With r2SCAN molecular dynamics, we obtain for the recoil ejection of N from the surface of isolated h-BN monolayer (single trajectory, 21.58 eV given to the N on top of the slab (3 N-B bonds to the surface), directed 50° off the outward normal along a random unobstructed azimuth, 4.06 nm² lateral cell, 0 K) a force pulling the N atom back toward the surface at 5.01 fs of -0.56 eV/Å, a force pulling the N atom back toward the surface at 9.82 fs of 3.42 eV/Å, a force pulling the N atom back toward the surface at 14.78 fs of 3.24 eV/Å, a force pulling the N atom back toward the surface at 20.58 fs of 3.79 eV/Å, a force pulling the N atom back toward the surface at 27.78 fs of 3.26 eV/Å and a force pulling the N atom back toward the surface at 37.45 fs of 1.56 eV/Å.
Calculations on the recoil ejection of N from the surface of initially bare Cu(111), then modified (added N: 6.1 per nm²) (kick along the outward normal to the N atom, which has 4 N-Cu bonds to the surface and lies 0.16 Å below the highest atom, 0.66 nm² cell at 0 K, one trajectory after a recoil of 6.124 eV) with r2SCAN molecular dynamics yield a force pulling the N atom back toward the surface at 86.74 fs of 0.16 eV/Å and a force pulling the N atom back toward the surface at 109.2 fs of 0.05 eV/Å.